Calculated properties

orthorhombic Ag<sub>4</sub>HfMg (Cmmm), external pressure of 1.5 GPa by DFT-HSE06 => calculated band gap 0.00 eV
monoclinic GePbSe<sub>2</sub>Sn<sub>2</sub>Te<sub>2</sub> (Pm), (001) biaxial strain, ε = +0.8% by rVV10 => volume 31.4 Å³/atom
rhombohedral Ba<sub>3</sub>La<sub>2</sub>O<sub>9</sub>Y<sub>2</sub> (R3) by DFT (LDA) (remark: doubtful: it includes the strain energy of another functional's geometry) => energy of mixing from Ba3Y4O9 and Ba3La4O9 in the R3 structure -7.676 meV/atom
orthorhombic Al<sub>3</sub>Nb<sub>2</sub>Pt (Cmmm) by PET-OMAD-S (machine-learned potential) => volume 15.6 Å³/atom
tetragonal Au<sub>2</sub>S<sub>4</sub>SiZn (I-4) by PBEsol+D3(BJ) => energy of formation -0.41 eV/atom
orthorhombic Ca<sub>2</sub>MnO<sub>3</sub> (Immm) by r2SCAN+rVV10 => energy of formation -2.82 eV/atom
hexagonal CsRbS (P6<sub>3</sub>/mmc) by TASK => mean electron mass 0.52 m_e
trigonal Ga<sub>2</sub>NP (P3m1), (10-10) biaxial strain, ε = +1.2% by DFT-PBEsol (remark: doubtful) => phonon-limited resistivity at 300 K 41.9 μΩ cm
monoclinic ordered LiGaSe<sub>1.5</sub>S<sub>0.5</sub> (C2) by SevenNet-0 (machine-learned potential) => shear modulus (Hill average) 15.98 GPa, Young's modulus (Hill average) 41.33 GPa, highest zone-centre vibration of the computed cell 304.5 cm⁻¹, energy of mixing from LiGaS2 and LiGaSe2 in the I-42d structure 2.707 meV/atom, Poisson's ratio (Hill average) 0.293, longitudinal speed of sound in a polycrystal 3.806 km/s
rhombohedral FMg<sub>2</sub>N (R-3m) by DFT-PBEsol => elastic constant C33 162.4 GPa, elastic constant C44 16.77 GPa, Poisson's ratio (Hill average) 0.354, longitudinal speed of sound in a polycrystal 6.835 km/s, transverse speed of sound in a polycrystal 3.250 km/s, elastic Debye temperature 488.7 K
monoclinic CoFeSi<sub>2</sub> (C2/m) by optPBE-vdW => net moment 0.26 μB/atom
trigonal Al<sub>3</sub>CoCuNi (P3m1) by DFT-PBEsol => resistivity times mean free path, ρλ (in the basal plane) 10.90 10⁻¹⁶ Ω m², resistivity times mean free path, ρλ (along c) 13.13 10⁻¹⁶ Ω m², Poisson's ratio (Hill average) 0.304, longitudinal speed of sound in a polycrystal 6.594 km/s, transverse speed of sound in a polycrystal 3.496 km/s, elastic Debye temperature 509.2 K
cubic Ba<sub>3</sub>GeN (Pm-3m) by vdW-DF2 => volume 35.1 Å³/atom
orthorhombic ordered Ta<sub>0.5</sub>Nb<sub>0.5</sub>SbO<sub>5</sub> (Amm2) by DFT-r2SCAN (remark: doubtful) => hole mass (harmonic mean over directions) 8.175 m_e
triclinic Br<sub>3</sub>CdCl<sub>3</sub>RbSb (P1), +1.6% uniaxial deformation along [100], cell otherwise fixed by SCAN+rVV10 => calculated smallest direct gap 3.393 eV
trigonal O<sub>6</sub>SbTeTl (P312), (0001) biaxial strain, ε = -1% by DFT-r2SCAN => lowest optical phonon at the zone centre (negative if imaginary) 46.20 cm⁻¹, mean electronic relative permittivity 3.464, long-wavelength refractive index (mean over directions) 1.861, birefringence (extraordinary less ordinary index) -0.071
rhombohedral PtTe (R-3m) by r2SCAN+D3(BJ) => lowest optical phonon at the zone centre (negative if imaginary) 88.29 cm⁻¹
IrSbSe (Pmn21) by DFT-PBEsol (remark: without LO-TO splitting) => top optical phonon 250 cm-1
rhombohedral ordered AlP<sub>0.4</sub>As<sub>0.2</sub>Sb<sub>0.4</sub> (R3m), using the Ga<sub>5</sub>P<sub>2</sub>AsSb<sub>2</sub> cell parameters by optB86b-vdW => calculated smallest direct gap 0.583 eV
tetragonal ordered Ge<sub>0.5</sub>Si<sub>0.5</sub>C (P-4m2) by DFT-PBEsol => static permittivity 10.8
tetragonal Hg<sub>3</sub>La<sub>2</sub>Sr (P4/mmm), under +1.5% shear between [100] and [001] by DFT-r2SCAN => density of states within about 0.2 eV of the Fermi level 0.919 states/eV per atom, energy relative to the unstrained cell 0.449 meV/atom, shear stress 0.331 GPa
tetragonal AgMgSn<sub>2</sub>Sr (I-4m2) by SevenNet-l3i5 (machine-learned potential) => bulk modulus 40 GPa
A15 trichromium silicide, (001) biaxial strain, ε = -3.6% by DFT-HSE06 => density of states within about 0.2 eV of the Fermi level 0.469 states/eV per atom, energy relative to the unstrained cell 62.56 meV/atom, mean in-plane stress, positive in tension -27.24 GPa
Mo2RuNi (I4/mmm) by DFT-r2SCAN => resistivity from phonons at 300 K (in the basal plane) 8.759 μΩ cm, resistivity from phonons at 300 K (along c) 11.45 μΩ cm, electron-phonon coupling constant λ 0.425, electrons' mean free path at 300 K 9.451 nm
orthorhombic Ca<sub>2</sub>GaNiPt (Imm2), external pressure of 4.5 GPa by DFT-r2SCAN => density of states within about 0.2 eV of the Fermi level 0.465 states/eV per atom
monoclinic ordered AlSb<sub>0.6</sub>As<sub>0.4</sub> (Cm), (001) biaxial strain, ε = +1.5% by DFT-r2SCAN => energy relative to the unstrained cell 4.186 meV/atom, mean in-plane stress, positive in tension 1.651 GPa
trigonal ordered Hf<sub>0.75</sub>Zr<sub>0.25</sub>Se<sub>2</sub> (P-3m1) by rVV10 => calculated smallest direct gap 1.003 eV
orthorhombic IrPtRuTi (Pmmm) by DFT-r2SCAN => volume 14.4 Å³/atom
tetragonal Ga<sub>2</sub>MgN<sub>4</sub>Sn (I-42m) by DFT-PBEsol => elastic Debye temperature 533.7 K
tetragonal AgGaGeSe<sub>4</sub> (I-4), +2.4% uniaxial deformation along [100], cell otherwise fixed by DFT-r2SCAN => mean distance to the nearest neighbour 2.434 Å, shortest distance from Ag to its first shell of neighbours 2.671 Å, longest distance from Ag to its first shell of neighbours 2.672 Å
rhombohedral AlBiLaO<sub>6</sub>Ti (R3) by MACE-MPA-0 (machine-learned potential) (remark: without LO-TO splitting) => top optical phonon 632 cm-1
Ta3Nb2CN4 (P3m1) by DFT-PBEsol => energy of formation -1.14 eV/atom